Calculated properties

C adsorbed on Si-terminated ZrSi2(021), axes c < a < b, 1.6 C atoms/nm², most stable site by rev-vdW-DF2 → lowest of the three vibrational frequencies of C (host atoms fixed) 356 cm-1, ν_mid(C) (middle of 3 modes, fixed host) 372 cm-1, ν_max(C) (highest of 3 modes, fixed host) 846 cm-1
subsurface interstitial C under the Si/Ti-terminated Ti5Si3(0001) surface, 2.1 C atoms/nm², most stable site 2.15 to 4.3 Å deep by rev-vdW-DF2 → lowest of the three vibrational frequencies of C (host atoms fixed) 525 cm-1, ν_mid(C) (middle of 3 modes, fixed host) 540 cm-1, ν_max(C) (highest of 3 modes, fixed host) 541 cm-1